Calculated properties

amorphous CaMgSi2O6 network, reaction Mg-O + NH3 → Mg-NH2 + H-O of one molecule with one Mg-O bond, at one 2.19 Å bond picked as typical, with the attacked Mg bonded to 6 O, and the leaving O to 1 Si, 2 Mg and 1 Ca at angles of 93°, 113° and 138° to the bond, before the molecule comes by r²SCAN+rVV10 (remark: a learned potential made the glass) -> net atomic charge on the attacked Mg (Bader) 1.70 e, AIM charge on the departing oxygen atom -1.63 e
amorphous MgSiO3 network, reaction Mg-O + NH3 → Mg-NH2 + H-O of one molecule with one Mg-O bond, at one 1.88 Å bond picked for a low product, with the attacked Mg bonded to 4 O, and the leaving O to 1 Si and 2 Mg at angles of 118° and 119° to the bond, at the transition state by r²SCAN+rVV10 (remark: a learned potential made the glass; other bonds change too; the attacked bond doesn't fully break) -> net atomic charge on the attacked Mg (Bader) 1.70 e, AIM charge on the departing oxygen atom -1.50 e, net Bader charge on the reacting molecule's N -1.50 e, net Bader charge on the transferring H 0.54 e